Relaxed structures from a DFT study of InMe3 adsorbed on AlN(0001), with three F for every four top Al atoms

They can include metastable forms and reference structures, such as a clean host or a free molecule. Learned potentials proposed many of the starting structures, and made any amorphous part.

A slab (Al48C3F9H18InN48), relaxed in r2SCAN+rVV10 with the first 57 atoms held:
127
Lattice="10.7517 0 0 -5.3759 9.3113 0 0 0 32" pbc="T T F"
H 1.787 0.009 5
H -0.885 1.552 5
H 1.787 3.095 5
H 7.163 3.113 5
H 4.49 4.655 5
H 1.787 6.216 5
H 7.163 6.198 5
H -0.885 7.759 5
H 1.787 9.302 5
N 7.169 0.002 6.022
N 4.48 1.552 6.022
N 9.854 1.552 6.023
N 1.793 3.105 6.023
N 7.169 3.102 6.022
N -0.896 4.656 6.022
N 4.478 4.656 6.023
N -3.583 6.209 6.022
N 1.793 6.206 6.023
N -0.898 7.759 6.023
N 4.48 7.759 6.022
N -3.583 9.309 6.023
Al 3.621 0.064 6.586
Al 0.896 1.552 6.617
Al 6.199 1.552 6.586
Al 3.621 3.04 6.586
Al -1.755 3.167 6.586
Al 0.823 4.655 6.586
Al 6.272 4.656 6.617
Al -1.755 6.144 6.586
Al 3.621 6.271 6.586
Al 0.896 7.759 6.617
Al 6.199 7.759 6.586
Al 3.621 9.248 6.586
N 3.584 0 8.481
N 8.96 0 8.481
N 0.896 1.552 8.481
N 6.272 1.552 8.481
N -1.792 3.104 8.481
N 3.584 3.104 8.481
N 0.896 4.656 8.481
N 6.272 4.656 8.481
N -1.792 6.207 8.481
N 3.584 6.207 8.481
N -4.48 7.759 8.481
N 0.896 7.759 8.481
Al 1.792 0 9.069
Al 7.168 0 9.069
Al -0.896 1.552 9.069
Al 4.48 1.552 9.069
Al 1.792 3.104 9.069
Al 7.168 3.104 9.069
Al -0.896 4.656 9.069
Al 4.48 4.656 9.069
Al -3.584 6.207 9.069
Al 1.792 6.207 9.069
Al -0.896 7.759 9.069
Al 4.48 7.759 9.069
N 1.781 3.095 10.944
N 7.178 3.105 10.936
N -0.891 4.653 10.95
N 4.446 4.654 10.917
N -3.575 6.206 10.936
N 1.784 6.221 10.949
N 7.17 0.011 10.964
N -0.891 1.548 10.961
N 4.492 1.553 10.964
N -0.89 7.761 10.953
N 4.49 7.757 10.962
N -3.588 9.304 10.976
Al 6.24 4.653 11.462
Al 0.894 1.559 11.586
Al 6.289 1.572 11.591
Al -1.782 3.106 11.573
Al 3.565 3.102 11.559
Al 0.901 4.658 11.577
Al -1.778 6.201 11.563
Al 3.573 6.211 11.568
Al 6.275 7.731 11.581
Al 0.901 7.771 11.589
Al -1.781 9.31 11.56
Al 3.588 9.305 11.593
N 6.177 4.658 13.271
N 3.559 3.091 13.43
N 0.911 4.661 13.441
N -1.778 6.196 13.449
N 3.573 6.208 13.441
N 3.59 0.008 13.456
N 0.902 1.532 13.482
N 6.306 1.639 13.509
N -1.786 3.11 13.465
N -4.434 7.678 13.513
N 0.892 7.797 13.467
N 3.597 9.293 13.475
Al -3.584 9.276 13.942
Al 4.492 1.581 14.007
Al 7.182 3.271 13.994
Al 4.45 4.648 13.999
Al 7.195 6.032 13.981
Al 7.181 0.029 14.12
Al 9.841 1.544 14.082
Al 1.789 3.125 14.147
Al -0.859 4.656 14.11
Al 1.788 6.226 14.075
Al -0.883 7.749 14.065
Al 4.474 7.725 14.105
F 7.502 4.679 15.273
F 4.709 4.484 15.649
F 4.452 1.504 15.734
F 1.851 6.312 15.731
F -1.078 7.799 15.735
F 7.133 0.188 15.773
H 1.079 0.57 15.84
F -0.803 1.554 15.751
F -0.684 4.66 15.761
F 4.66 7.682 15.76
H -2.793 8.669 15.774
C 1.885 3.257 16.138
C -3.566 9.221 16.327
H 1.565 4.26 16.432
H 2.932 3.253 16.487
H 1.186 2.601 16.671
H -4.157 8.491 16.875
In 3.081 1.229 17.43
H 4.685 2.947 18.603
C 4.253 2.025 18.991
H 5.043 1.314 19.227
H 3.652 2.23 19.872

A slab (Al48C3F9H18InN48), relaxed in r2SCAN+rVV10 with the first 57 atoms held:
127
Lattice="10.7517 0 0 -5.3759 9.3113 0 0 0 32" pbc="T T F"
H 1.787 0.009 5
H -0.885 1.552 5
H 1.787 3.095 5
H 7.163 3.113 5
H 4.49 4.655 5
H 1.787 6.216 5
H 7.163 6.198 5
H -0.885 7.759 5
H 1.787 9.302 5
N 7.169 0.002 6.022
N 4.48 1.552 6.022
N 9.854 1.552 6.023
N 1.793 3.105 6.023
N 7.169 3.102 6.022
N -0.896 4.656 6.022
N 4.478 4.656 6.023
N -3.583 6.209 6.022
N 1.793 6.206 6.023
N -0.898 7.759 6.023
N 4.48 7.759 6.022
N -3.583 9.309 6.023
Al 3.621 0.064 6.586
Al 0.896 1.552 6.617
Al 6.199 1.552 6.586
Al 3.621 3.04 6.586
Al -1.755 3.167 6.586
Al 0.823 4.655 6.586
Al 6.272 4.656 6.617
Al -1.755 6.144 6.586
Al 3.621 6.271 6.586
Al 0.896 7.759 6.617
Al 6.199 7.759 6.586
Al 3.621 9.248 6.586
N 3.584 0 8.481
N 8.96 0 8.481
N 0.896 1.552 8.481
N 6.272 1.552 8.481
N -1.792 3.104 8.481
N 3.584 3.104 8.481
N 0.896 4.656 8.481
N 6.272 4.656 8.481
N -1.792 6.207 8.481
N 3.584 6.207 8.481
N -4.48 7.759 8.481
N 0.896 7.759 8.481
Al 1.792 0 9.069
Al 7.168 0 9.069
Al -0.896 1.552 9.069
Al 4.48 1.552 9.069
Al 1.792 3.104 9.069
Al 7.168 3.104 9.069
Al -0.896 4.656 9.069
Al 4.48 4.656 9.069
Al -3.584 6.207 9.069
Al 1.792 6.207 9.069
Al -0.896 7.759 9.069
Al 4.48 7.759 9.069
N 4.508 1.578 10.936
N 7.189 3.106 10.942
N -0.886 4.649 10.948
N 4.445 4.665 10.922
N -3.582 6.207 10.927
N -0.888 7.756 10.94
N -0.883 1.545 10.974
N 1.78 3.081 10.959
N 1.773 6.223 10.961
N 4.483 7.76 10.963
N -3.588 9.298 10.956
N 1.781 9.31 10.985
Al 3.606 0.023 11.488
Al 6.244 4.656 11.464
Al -1.786 6.197 11.533
Al 0.906 1.528 11.617
Al 6.289 1.578 11.598
Al -1.769 3.105 11.585
Al 3.574 3.105 11.559
Al 0.905 4.652 11.588
Al 3.559 6.217 11.572
Al 6.273 7.735 11.575
Al 0.879 7.759 11.63
Al 3.582 9.308 11.593
N 3.639 0.069 13.319
N 6.19 4.663 13.275
N 3.574 3.109 13.43
N -1.797 6.193 13.402
N 0.941 1.453 13.539
N 6.322 1.651 13.518
N -1.752 3.115 13.49
N 0.918 4.637 13.458
N 3.55 6.229 13.45
N 6.297 7.677 13.502
N 3.58 9.294 13.478
N 0.81 7.777 13.559
Al 4.495 1.592 14.043
Al 7.202 3.276 13.993
Al 4.454 4.664 13.976
Al 7.194 6.049 14.001
Al 4.478 7.741 14.048
Al -1.042 7.794 13.998
Al -3.453 9.189 13.997
Al 7.155 0.037 14.11
Al 9.868 1.525 14.115
Al 1.807 3.082 14.102
Al -0.853 4.686 14.097
Al 1.766 6.196 14.183
F 7.521 4.673 15.28
F -2.454 8.065 15.28
F 4.727 4.689 15.631
F 4.379 1.341 15.687
F -0.699 5.088 15.714
F 7.17 0.07 15.779
F 9.824 1.535 15.78
F 1.837 3.109 15.762
F 4.644 7.737 15.77
C 2.009 6.282 16.159
H 2.899 5.671 16.349
H 2.109 7.36 16.342
H 1.175 5.89 16.738
H 8.866 0.585 17.715
H 5.9 5.532 17.817
In 3.853 7.268 17.879
H 4.417 4.655 18.197
C 4.99 5.553 18.413
H 2.021 9.171 18.389
C 3.108 9.174 18.434
H 8.82 0.106 19.441
H 5.241 5.6 19.472

A slab (Al48C3F9H18InN48), relaxed in r2SCAN+rVV10 with the first 57 atoms held:
127
Lattice="10.7517 0 0 -5.3759 9.3113 0 0 0 32" pbc="T T F"
H 1.787 0.009 5
H -0.885 1.552 5
H 1.787 3.095 5
H 7.163 3.113 5
H 4.49 4.655 5
H 1.787 6.216 5
H 7.163 6.198 5
H -0.885 7.759 5
H 1.787 9.302 5
N 7.169 0.002 6.022
N 4.48 1.552 6.022
N 9.854 1.552 6.023
N 1.793 3.105 6.023
N 7.169 3.102 6.022
N -0.896 4.656 6.022
N 4.478 4.656 6.023
N -3.583 6.209 6.022
N 1.793 6.206 6.023
N -0.898 7.759 6.023
N 4.48 7.759 6.022
N -3.583 9.309 6.023
Al 3.621 0.064 6.586
Al 0.896 1.552 6.617
Al 6.199 1.552 6.586
Al 3.621 3.04 6.586
Al -1.755 3.167 6.586
Al 0.823 4.655 6.586
Al 6.272 4.656 6.617
Al -1.755 6.144 6.586
Al 3.621 6.271 6.586
Al 0.896 7.759 6.617
Al 6.199 7.759 6.586
Al 3.621 9.248 6.586
N 3.584 0 8.481
N 8.96 0 8.481
N 0.896 1.552 8.481
N 6.272 1.552 8.481
N -1.792 3.104 8.481
N 3.584 3.104 8.481
N 0.896 4.656 8.481
N 6.272 4.656 8.481
N -1.792 6.207 8.481
N 3.584 6.207 8.481
N -4.48 7.759 8.481
N 0.896 7.759 8.481
Al 1.792 0 9.069
Al 7.168 0 9.069
Al -0.896 1.552 9.069
Al 4.48 1.552 9.069
Al 1.792 3.104 9.069
Al 7.168 3.104 9.069
Al -0.896 4.656 9.069
Al 4.48 4.656 9.069
Al -3.584 6.207 9.069
Al 1.792 6.207 9.069
Al -0.896 7.759 9.069
Al 4.48 7.759 9.069
N 1.79 0.005 10.949
N 7.17 0.001 10.946
N 4.482 1.548 10.947
N 1.79 3.095 10.941
N -0.903 4.656 10.944
N 4.49 4.654 10.948
N -0.898 7.761 10.947
N 4.482 7.763 10.945
N -0.891 1.554 10.954
N 7.17 3.106 10.958
N 1.789 6.212 10.971
N 7.165 6.204 10.955
Al 0.878 4.63 11.539
Al 3.608 6.211 11.534
Al 3.578 0.002 11.579
Al 8.965 0.003 11.58
Al 0.896 1.548 11.593
Al 6.271 1.548 11.562
Al -1.782 3.106 11.58
Al 3.581 3.096 11.558
Al 6.278 4.654 11.571
Al -1.79 6.207 11.582
Al -4.479 7.767 11.569
Al 0.88 7.785 11.551
N 6.28 1.545 13.444
N 3.586 3.104 13.423
N 0.891 4.649 13.419
N 3.586 6.199 13.432
N 0.894 7.766 13.445
N 6.262 7.761 13.441
N 3.585 0.004 13.451
N 0.9 1.562 13.469
N -1.787 3.114 13.465
N 6.273 4.643 13.474
N -1.8 6.216 13.454
N 3.591 9.304 13.451
Al 1.783 6.201 13.734
Al 7.182 3.079 13.971
Al 4.461 4.637 14.021
Al -3.583 6.234 14.022
Al 1.791 0.003 14.095
Al 7.186 -0.001 14.092
Al -0.888 1.545 14.094
Al 4.469 1.548 14.062
Al 1.803 3.105 14.08
Al -0.912 7.77 14.096
Al 4.485 7.769 14.091
Al -0.885 4.68 14.17
F 7.156 0.011 15.747
F 9.754 1.578 15.749
F 4.563 1.724 15.717
F 1.894 3.327 15.721
F 4.512 4.714 15.736
F 7.062 6.165 15.738
F 4.426 7.565 15.741
F -0.846 7.741 15.747
F -3.608 9.247 15.745
H 6.247 2.709 15.807
H 7.909 3.712 15.786
C -0.73 4.775 16.123
C 7.094 3.198 16.317
H 0.184 5.329 16.371
H -0.62 3.796 16.592
H -1.528 5.339 16.61
H 7.574 2.418 16.903
In 6.11 4.86 17.267
H 5.19 7.138 18.122
C 5.345 6.215 18.679
H 4.398 5.837 19.058
H 6.048 6.365 19.494

The free adsorbate (C3H9In), relaxed in r2SCAN+rVV10:
13
C3H9In
In -0.012 -0.008 -0.007
C -0.598 -1.952 -0.77
H -1.169 -2.484 -0.006
H 0.284 -2.553 -0.996
H -1.212 -1.871 -1.665
C -0.865 1.812 -0.823
H -1.855 1.636 -1.244
H -0.931 2.592 -0.065
H -0.221 2.181 -1.626
C 1.452 0.131 1.588
H 1.005 0.613 2.46
H 1.828 -0.848 1.884
H 2.293 0.749 1.269

A slab (Al48F9H9N48), relaxed in r2SCAN+rVV10 with the first 57 atoms held:
114
Lattice="10.7517 0 0 -5.3759 9.3113 0 0 0 28" pbc="T T F"
H 1.787 0.009 5
H -0.885 1.552 5
H 1.787 3.095 5
H 7.163 3.113 5
H 4.49 4.655 5
H 1.787 6.216 5
H 7.163 6.198 5
H -0.885 7.759 5
H 1.787 9.302 5
N 7.169 0.002 6.022
N 4.48 1.552 6.022
N 9.854 1.552 6.023
N 1.793 3.105 6.023
N 7.169 3.102 6.022
N -0.896 4.656 6.022
N 4.478 4.656 6.023
N -3.583 6.209 6.022
N 1.793 6.206 6.023
N -0.898 7.759 6.023
N 4.48 7.759 6.022
N -3.583 9.309 6.023
Al 3.621 0.064 6.586
Al 0.896 1.552 6.617
Al 6.199 1.552 6.586
Al 3.621 3.04 6.586
Al -1.755 3.167 6.586
Al 0.823 4.655 6.586
Al 6.272 4.656 6.617
Al -1.755 6.144 6.586
Al 3.621 6.271 6.586
Al 0.896 7.759 6.617
Al 6.199 7.759 6.586
Al 3.621 9.248 6.586
N 3.584 0 8.481
N 8.96 0 8.481
N 0.896 1.552 8.481
N 6.272 1.552 8.481
N -1.792 3.104 8.481
N 3.584 3.104 8.481
N 0.896 4.656 8.481
N 6.272 4.656 8.481
N -1.792 6.207 8.481
N 3.584 6.207 8.481
N -4.48 7.759 8.481
N 0.896 7.759 8.481
Al 1.792 0 9.069
Al 7.168 0 9.069
Al -0.896 1.552 9.069
Al 4.48 1.552 9.069
Al 1.792 3.104 9.069
Al 7.168 3.104 9.069
Al -0.896 4.656 9.069
Al 4.48 4.656 9.069
Al -3.584 6.207 9.069
Al 1.792 6.207 9.069
Al -0.896 7.759 9.069
Al 4.48 7.759 9.069
N 7.177 0.026 10.94
N -0.894 4.649 10.925
N 7.16 6.202 10.917
N -0.883 7.776 10.912
N -0.866 1.543 10.961
N 4.485 1.559 10.963
N 1.786 3.083 10.975
N 7.167 3.12 10.975
N 4.471 4.668 10.973
N 1.776 6.196 10.958
N 4.454 7.746 10.956
N -3.576 9.298 10.963
Al -1.764 3.1 11.542
Al -1.789 6.219 11.476
Al 6.254 7.735 11.543
Al 0.903 7.782 11.513
Al 8.967 0.002 11.582
Al 0.918 1.52 11.634
Al 6.271 1.56 11.579
Al 3.582 3.107 11.6
Al 0.875 4.634 11.579
Al 6.262 4.691 11.579
Al 3.551 6.207 11.618
Al -1.772 9.306 11.567
N -1.77 6.253 13.289
N -1.755 3.103 13.423
N 6.228 7.678 13.392
N 0.911 7.829 13.351
N 8.969 0.009 13.455
N 6.295 1.603 13.501
N 3.583 3.109 13.478
N 0.817 4.616 13.475
N 6.28 4.716 13.48
N -1.728 9.277 13.455
N 0.959 1.446 13.568
N 3.469 6.203 13.552
Al 7.21 3.172 13.858
Al 1.607 6.23 13.995
Al -0.839 7.683 14.007
Al -3.508 9.11 14.017
Al 7.189 0.011 14.064
Al -0.878 1.533 14.109
Al 4.475 1.556 14.102
Al 1.793 3.087 14.126
Al -1.012 4.732 14.059
Al 4.46 4.665 14.126
Al -3.454 6.244 14.114
Al 4.463 7.755 14.083
F 0.025 6.454 15.232
F -2.43 4.913 15.28
F -2.867 7.717 15.26
F 4.363 1.387 15.747
F 9.69 1.772 15.74
F 4.738 7.85 15.719
F 1.681 9.063 15.698
F 1.728 3.327 15.765
F 4.693 4.662 15.767
